{"compound": "orthorhombic MoIrAl", "space_group": "Imma", "system": "(001) surface plane, 11.2 Å slab", "method": "r2SCAN+SOC", "work function Φ [eV]": 5.03}
{"compound": "tetragonal Hf2RhAu3", "space_group": "P4mm", "method": "TM", "remark": "doubtful: it includes the strain energy of another functional's geometry", "E_f [eV/atom]": -0.64}